Simulation summary

Y₆SiS₅ (C2/m, #12), bismuth incorporated on the yttrium sublattice (site 1 of 2), 1 in 18
functional: hybrid DFT (HSE06)
DOS within ~0.4 eV of EF: 0.289 states/eV per atom

Ti₆C₃O₂ (C2/m, #12)
functional: DFT (r2SCAN)
DOS within ~0.4 eV of EF: 0.370 states/eV per atom

B2 TiRu, sodium incorporated on the titanium sublattice, 1 in 16
functional: DFT (r2SCAN)
DOS within ~0.4 eV of EF: 0.289 states/eV per atom

ordered BaAg₂Sn₁.₅Ge₀.₅ (Amm2, #38)
functional: DFT (r2SCAN)
transverse elastic wave velocity in the polycrystal: 1.981 km/s
elastic-constant Debye temperature TD: 221.9 K

YIrZn₄ (F4̄3m, #216), neutral antisite iridium on the yttrium sublattice, 24-atom cell, from the pure elements
functional: r2SCAN+rVV10
remark: doubtful
formation energy E_f: 3.84 eV

TiTaNbC₃ (P3m1, #156), neutral missing carbon atom (site 3 of 6), 48-atom cell
functional: DFT-PBEsol
DOS within ~0.4 eV of EF: 0.326 states/eV per atom

Ti₅O₂ (001) (C2/c, #15), 10.7 Å film
functional: DFT-PBEsol
DOS within ~0.2 eV of EF: 0.818 states/eV per atom

SrGe2Sb2 (C2/m)
functional: N12
atomic volume: 27.4 Å^3/atom

BaPt₄In₆ (P6̄m2, #187), aluminum incorporated on the indium sublattice (12-fold site), 1 in 18
functional: hybrid DFT (HSE06)
substitution energy: -0.21 eV

ZnAl₂O₄ spinel (Fd3̄m, #227), bromine incorporated on the oxygen sublattice, 1 in 16
functional: DFT (r2SCAN)
unit-cell parameter a: 8.274 Å
doped-site bond distance d_avg, averaged over the 4 nearest neighbours: 2.455 Å
volumetric strain based on volume per atom: 7.299 %

Cd4Zn3S6Se (R3m), neutral S vacancy (site 5 of 6), 42-atom cell
functional: optPBE-vdW
calculated largest eigenvalue gap in the neighborhood of the Fermi level: 0.733 eV
calculated E_LUMO − E_HOMO: 0.733 eV

CaAg₂GeF₈ (010) (Cmmm, #65), 3.8 Å film
functional: hybrid DFT (HSE06)
calculated smallest valence-to-conduction band gap at the same k-point: 4.341 eV